Pm-3n Nb3Ge(100) on Cmcm CaAg(001)
functional: r2SCAN+rVV10
work of separation: 2.14 J/m²
shortest distance across: 2.64 Å
contact potential: 0.85 eV

NiGe/GaP(110) interface
functional: r2SCAN meta-GGA
interface energy: 1.17 J/m²

Co2Si on Si(111), with segregated Sb
functional: r2SCAN meta-GGA
interface energy: 0.26 J/m²

Sc2Pt/Si(111) interface
functional: r2SCAN meta-GGA
interface energy: -0.04 J/m²

PdCu/4H-SiC(000-1) interface
functional: r2SCAN meta-GGA
interface energy: 1.09 J/m²

ZrO2 with a crystalline Mo3NbC4 overlayer, with 4.5 interfacial O atoms per nm²
functional: r2SCAN meta-GGA
remark: a learned potential made the glass
work function of the parted electrode: 5.486 eV

Cmcm ScGe2(010) on Pnma Ba3GeO(010)
functional: r2SCAN+rVV10
shortest distance across: 1.83 Å
interface dipole: 3.10 eV

α-Bi2Ti4O11(20-1) covered by CaF2-type NiSi2(111)
functional: r2SCAN+rVV10
remark: this method failed a lab check: work of separation
work of separation: 1.02 J/m²

P-6m2 WC(11-20) on Fdd2 Ag2O3(010)
functional: r2SCAN+rVV10
shortest distance across: 1.31 Å
interface dipole: -1.30 eV

rhombohedral MgTiO3(0001) covered by quartz-type AlAsO4(0001)
functional: r2SCAN+rVV10
work of separation: 1.81 J/m²
shortest distance across: 1.80 Å

Pt(111)/corundum-type Al2O3(0001)
functional: r2SCAN+rVV10
spacing: 2.32 Å

WSi2/Si(110) interface, with Ti segregated at the interface
functional: r2SCAN meta-GGA
interface energy: 1.02 J/m²

cubic Cs2SnCl6(110) covered by cubic NiAl(110)
functional: r2SCAN+rVV10
shortest distance across: 2.29 Å
interface dipole: 0.50 eV

RhO2/BP(001) interface
functional: r2SCAN meta-GGA
interface energy: -2.74 J/m²

Au5Sn on InGaP2(001)
functional: r2SCAN with HSE06 band edges
remark: this method failed its lab check
electron barrier: 1.01 eV
hole barrier: 0.72 eV

cubic TaC(100) on tetragonal Zr3GeO8(001)
functional: r2SCAN+rVV10 with HSE06 band edges
remark: this method failed a lab check: a barrier's change between two metals on one substrate
electron barrier: 1.35 eV
hole barrier: 4.37 eV

Ni2In/InP(001) interface
functional: r2SCAN with HSE06 band edges
remark: this method failed its lab check
electron barrier: 0.34 eV
hole barrier: 0.99 eV

AgNb0.75Sb0.25O3/LaAl0.75Sc0.25O3 on SrTiO3(001)
functional: a dielectric-dependent hybrid with spin–orbit coupling
remark: this method failed a lab check: barrier for electrons
electron barrier from the first layer into the second: 3.050 eV

orthorhombic CaSnO3(010)/B1 HoN(100)
functional: r2SCAN+rVV10 with HSE06 band edges
remark: 4f levels left out
valence offset (film less substrate): -2.16 eV
conduction offset (film less substrate): 1.22 eV

cubic GaAs(110)/cubic GaP(110)
functional: r2SCAN+rVV10 with HSE06 band edges
valence offset (film less substrate): 0.60 eV
conduction offset (film less substrate): -0.30 eV

Al2O3 with a crystalline Nb3TaC4 overlayer, with 2 interfacial O atoms per nm²
functional: r2SCAN meta-GGA
remark: a learned potential made the glass
work function of the parted electrode: 5.443 eV
unrelaxed work of separation: 2.559 J/m²

orthorhombic Ag3Sn(100) on hexagonal AlN(10-10)
functional: r2SCAN+rVV10 with HSE06 band edges
remark: this method failed a lab check: a barrier's change between two metals on one substrate
electron barrier: 2.99 eV
hole barrier: 2.65 eV

chalcopyrite-type ZnSnSb2(110)/tetragonal CdZnTe2(100) [zincblende (110)]
functional: r2SCAN+rVV10 with HSE06 band edges
remark: not checked against measurements
valence offset (film less substrate): 0.75 eV
conduction offset (film less substrate): -0.42 eV

amorphous Ta0.7Zr0.3O2.35 on SiGe
functional: r2SCAN meta-GGA
remark: a learned potential made the glass; this method failed its lab check
insulator density: 6.533 g/cm³
insulator's optical permittivity: 4.086